Computed values

3C-silicon carbide, B on the Si site, lowest formation energy configuration for each q; DD-r²SCAN (remark: not checked against measurements); relaxation volume in charge state 0 -3.9 Å³; biaxial strain coefficient of the formation energy, (001) plane, tensile strain positive, charge state q = 0 77 meV/%; dE_f/dε for uniaxial stress ∥ [110] (ε > 0 in tension, q = 0, min. over orientations) 18 meV/%; strain sensitivity of the defect formation energy under [110] uniaxial tensile stress, signed maximum over orientations (q = 0) 64 meV/%